Simulation summary

B3P2Sb (Imm2), +1.2% uniaxial strain along [100] / DFT-PBEsol / average volume per atom: 13 Å³/atom
LuIr (#194), +1.2% [0001] uniaxial strain / DFT-HSE06 / computed band gap: 0.0 eV